Simulation summary

rutile TiO2 (P42/mnm, tetragonal), oxygen vacancy (V_O), charge 0, spin 1, about C1 symmetry, nucleus: Ti with 6 O at 2.00 to 2.03 Å, with the most spin / HSE06 (remark: not checked against measurements) / quadrupole coupling eQVzz/h of ⁴⁷Ti 36.3 MHz / field-gradient asymmetry η 0.05